{"compound": "RbGaSe3", "space_group": "P21/c", "method": "HSE06 hybrid DFT", "calculated band-gap energy [eV]": 2.5}
{"compound": "CeIn5B6O18", "space_group": "P-3, no. 147", "method": "HSE06 hybrid DFT", "calculated band-gap energy [eV]": 2.6}